Calculated properties

## In5GaAs2P2Sb2 in C2
LDA results
volume: 27.6 A^3/atom

## rhombohedral Sr2Rh3Sn in No. 166
r2SCAN results
volume: 20.6 A^3/atom

## monoclinic NiC2N2SeS in No. 8
optB88-vdW results
volume: 16.6 A^3/atom

## Heusler HfRh2Al
OFR2 results
density of states N(E) averaged over approximately E_F ± 0.2 eV: 0.763 states/eV per atom
Fermi velocity averaged over the Fermi surface: 3.477 10⁵ m/s

## orthorhombic ZnSnO3 in No. 38
HSE06 results
volume: 16.8 A^3/atom

## cubic YAlF6 in No. 225
PBEsol results
remark: without LO-TO splitting
highest-frequency Γ mode without LO–TO splitting: 649 1/cm

## Mg4NiGa in I422
PET-OMat-S (machine-learned potential) results
single-crystal elastic constant C44: 32.92 GPa
isotropic Poisson ratio (VRH): 0.314

## TiSi3C4 in P3m1
HSE06 results
computed minimum direct band gap: 2.187 eV

## monoclinic Zn2GaAl2 in No. 10
r2SCAN results
average distance from the Zn site to its 13 nearest neighbors: 2.927 Å

## trigonal In4N2PSb in No. 156
PET-OMat-S (machine-learned potential) results
G_Hill: 19.85 GPa
VRH Young's modulus: 53.78 GPa
single-crystal elastic constant C11: 85.45 GPa
single-crystal elastic constant C12: 45.39 GPa
single-crystal elastic constant C13: 47.63 GPa
single-crystal elastic constant C33: 107.3 GPa

## orthorhombic AgPdO2 in No. 47, on the lattice of AgCuO2
r2SCAN results
mean nearest-neighbour (NN) spacing: 2.016 Å

## tetragonal LaMgPd2Zn in No. 119, on the lattice of SrMgPd2Zn
PBEsol results
electrical resistivity at 300 K: 18.9 μΩ cm